First-principles data

According to transition-state theory on HSE06-D3(BJ)//r²SCAN+rVV10, the reaction O-[C3H9Si]* + HfCl4 → O-HfCl3* + [C3H9Si]Cl at a full inhibitor layer of (dimethylamino)trimethylsilane (bound by SiMe3(NMe2) + H* → SiC3H9* + C2H7N; 3.1 per nm²), less one molecule per cell, on m-HfO₂(1̄11) with surface hydroxyls present as bridging OH (2.3 nm⁻²) and terminal OH (2.3 nm⁻²) (cell footprint 1.31 nm², gas pressure set to 10 Pa) (remark: not checked against measurements; the reference layer relaxed to a lower form; with estimated vibrations) has a log10 of the site-normalized net reaction rate in s⁻¹ at 150 °C, with competing channels neglected of -4.9, a log10 of the site-normalized net reaction rate in s⁻¹ at 250 °C, with competing channels neglected of -1.4 and a log10 of the site-normalized net reaction rate in s⁻¹ at 350 °C, with competing channels neglected of 0.9.